DFT results

pristine molybdenum (110) surface, recoil ejection of Mo from the surface, kick along the outward normal to the Mo atom, which has 10 Mo-Mo bonds to the surface and is outermost, 0.84 nm² cell at 0 K, one trajectory after a recoil of 8.041 eV
functional: r2SCAN molecular dynamics
rise of the Mo (at 138.38 fs): 3.58 Å
rise of the Mo (at 174.38 fs): 4.06 Å
rise of the Mo (at 216.38 fs): 4.54 Å